According to HSE06 on r2SCAN geometries, a Ga atom (bonded to 4 O; 3.34 Å from the defect) at an O vacancy holding one H (charge +1; as H on metal; the missing O was bonded to 1 In and 2 Ga; nearest metals Ga at 1.7 Å, Ga at 1.8 Å, In at 2.6 Å, Ga at 3.3 Å and In at 3.7 Å) in amorphous ternary oxide containing indium and gallium in a mole ratio of 1 to 5 (remark: such values missed their lab check; a learned potential made the glass) has a gallium-71 quadrupolar coupling C_Q of -16.0 MHz.